crystal  space group  theory  volume per atom [Å^3/atom]
BaPdO₃  P6₃mc, No. 186  DFT-PBEsol  14.8